Simulation summary

When two N atoms substituting for neighbouring Te atoms in the same atomic plane of free-standing monolayer 2H-MoTe₂ is calculated with rev-vdW-DF2 (remark: not checked against measurements), the formation energy when neutral (from N2 gas and solid Te) is 1.14 eV.

We ran LAK ΔSCF on r²SCAN geometries on an O atom (bonded to 3 W at 2.08 to 2.29 Å and 1 Zr at 2.22 Å; 1.4 Å from the defect's centre; 0.3 Å outside the electrode's outer plane that the polarization points towards) at a W vacancy (in the electrode's outer plane that the polarization points towards) in a stack of orthorhombic Hf0.5Zr0.5O2 between W(001) electrodes with 6.0 more O per nm² (remark: atoms' shifts narrowly missed their lab check; one small model of the interface; the stack has a lower, rebuilt form; includes a wider rearrangement of the stack; atoms move off their sites; the shift's zero is unsure by a few tenths of an eV) and found that its core-level O 1s binding-energy shift (relative to the mean line 3 to 5.5 Å from the metal in the orthorhombic Hf0.5Zr0.5O2 without the defect) is -0.40 eV.

When Ta_2 cluster on the clean NiSi(010) surface, Pnma setting with b as the shortest lattice parameter (lowest-energy configuration found, surface reaction allowed) is calculated with r²SCAN+rVV10 (remark: may include a change of the surface itself; it reacts with the surface, and a lower structure may well be missing; the thin slab distorts; the surface is metastable, as it has a lower form), the shortest distance to a surface Si atom is 2.47 Å and the net Bader charge on the cluster is 2.25 e.

We ran DFT (r2SCAN) on vacancy-assisted Ca migration in Mo₂C [Pbcn] (on the Mo site, paired with a V_Mo, axes a < c < b, rich limits from the pure elements or spontaneous vacancy formation, competing phases ignored) (remark: this method missed its lab check; diffusion in real samples may be far faster) and found that its activation energy of diffusion with equilibrium vacancies (Mo-rich) is 4.89 eV and its activation energy of diffusion with equilibrium vacancies (C-rich) is 4.64 eV.

When polar Pca2₁ Hf₀.₂₅Zr₀.₇₅O₂ containing La on 6.25% of cation sites together with compensating O-site vacancies on 1.56% of O sites (fully relaxed Zr₂₃Hf₇La₂O₆₃ supercell, one special quasi-random structure) is calculated with DFT (r2SCAN) (remark: not checked against measurements), the Hill bulk modulus is 192 GPa and the Hill shear modulus is 96 GPa.

We ran r²SCAN+rVV10 on a shorted capacitor of tetragonal (P4mm) BaTiO₃ (001) on SrO-ended SrRuO₃(001) and under Au(001) (17 cation planes thick, ending in TiO2, cubic perovskite SrRuO3 and fcc Au strained to fit the film, abrupt single-domain model) (remark: not checked against measurements) and found that its lower principal strain of the bottom electrode to fit the film (positive if tensile) is 1.2 %, its higher principal strain of the bottom electrode to fit the film (positive if tensile) is 1.2 %, its lower principal strain of the top electrode to fit the film (positive if tensile) is -3.6 % and its higher principal strain of the top electrode to fit the film (positive if tensile) is -3.6 %.

When clean ZrN(100) with adsorbed CH₄ (molecularly adsorbed at 0.73 per nm²) is calculated with rev-vdW-DF2 (remark: the same calculation in r2SCAN+rVV10 missed its lab check; the program warned about an electronic state), the adsorption energy (negative if bound) is -0.22 eV.

We ran DFT (r2SCAN) on the Si_{Ge}-As_{Ge} associate in Ge-I (at the measured lattice, charge +1, C3v symmetry, local vibrational mode: the 2nd highest of 2, mainly a stretch of As-Si) and found that its harmonic wavenumber is 352 cm-1, its harmonic wavenumber (64-site cell, one k-point) is 349 cm-1 and its harmonic wavenumber (³⁰Si in place of ²⁸Si at the defect's Si) is 343 cm-1.